Calculated properties

- atomic Cl adsorbed on GaN(0001), with H on three in four of the top Ga atoms, coverage 0.95 per nm², reacted: on 1 Ga, H2 came loose from the slab, and in the surface 2 Ga-H bonds opened and 1 H-H bond formed: HSE06-D3//r2SCAN+rVV10 (remark: not checked against measurements; the slab has an unscreened polarization field; other products may be lower) reactive adsorption energy from the gas (negative if exothermic) -2.45 eV
- F2 adsorbed on TiN(111), with a full layer of NH in the places of the next N, coverage 1.08 per nm², reacted: split into 2 × F (on Ti), 1 F-F bond opened: rev-vdW-DF2 (remark: not checked against measurements; an idealized termination) reactive adsorption energy from the gas (negative if exothermic) -6.62 eV
- Si(nPr)(OMe)3 adsorbed on bare α-MoO3(010), coverage 0.77 per nm², reacted: split into SiC3H9O3 (on Mo and O) and C3H7O (with O from the surface, unbound), 1 Si-C bond opened: rev-vdW-DF2//r2SCAN+rVV10 (remark: not checked against measurements; other products may be lower) reactive adsorption energy from the gas (negative if exothermic) -0.91 eV
- ClF3/fluorinated w-ZnO(10-10) (11.9 F nm⁻²), coverage 0.75 per nm², reacted: split into F2Cl (on O and Zn) and F (on Zn), 1 Cl-F bond opened: HSE06-D3//r2SCAN+rVV10 (remark: not checked against measurements; the surface is metastable, as it has a lower form; other products may be lower) reactive adsorption energy from the gas (negative if exothermic) -1.24 eV
- SiMe3(NHSiMe3) adsorbed on bare β-Mo2N(001), coverage 0.69 per nm², reacted: split into Si2C5H16N (on Mo) and CH3 (on Mo), 1 Si-C bond opened: r2SCAN+rVV10 (remark: this method missed its lab check; the surface is metastable, as it has a lower form; other products may be lower) reactive adsorption energy from the gas (negative if exothermic) -1.95 eV
- HCOOH precursor or reactant on an unpassivated monoclinic HfO2(-111) surface, coverage 0.76 per nm², reacted: split into CHO2 (on Hf) and H (on O), 1 O-H bond opened: ωB97M-V//r2SCAN+rVV10 (remark: other products may be lower) reactive adsorption energy from the gas (negative if exothermic) -3.00 eV
- WCl5 precursor or reactant on an unpassivated monoclinic ZrO2(-111) surface, coverage 0.75 per nm², reacted: split into WCl4 (on O and Zr) and Cl (on Zr), 1 W-Cl bond opened: r2SCAN+rVV10 (remark: not checked against measurements; other products may be lower) reactive adsorption energy from the gas (negative if exothermic) -3.97 eV
- BCl3 adsorbed on the clean β-Ga2O3(010) surface, coverage 0.73 per nm², reacted: split into BCl2 (on Ga and O) and Cl (on Ga), 1 B-Cl bond opened: r2SCAN+rVV10 (remark: not checked against measurements; the surface is metastable, as it has a lower form; other products may be lower) reactive adsorption energy from the gas (negative if exothermic) -4.15 eV